fluorinated (-111) surface of monoclinic HfO2 with 18.3 F atoms per nm², reaction Hf(CH3CN)2* + 4 F* → Hf vacancy + HfF4(CH3CN)2(g) at a top Hf atom (originally bonded to already come out onto the surface, 6.3 Å from its site, and has 6 F), surface: rebuilt, cell area: 1.31 nm²; r2SCAN+rVV10 (remark: not checked against measurements; the surface has many rebuilt forms, and lower ones may exist; the surface is metastable, as it has a lower form); desorption energy of the volatile etch product 4.44 eV
(0001) surface of fluorinated α-Al2O3, 10.2 F atoms/nm², reaction Al(C2H5)2* + F* → Al vacancy + AlF(C2H5)2(g) at a top Al atom (originally bonded to 3 F and 3 O), surface: rebuilt, cell area: 1.37 nm²; ωB97M-V//r2SCAN+rVV10 (remark: not checked against measurements; a state may be metastable; the starting site has a lower form; the surface has many rebuilt forms, and lower ones may exist); desorption energy of the volatile etch product 3.67 eV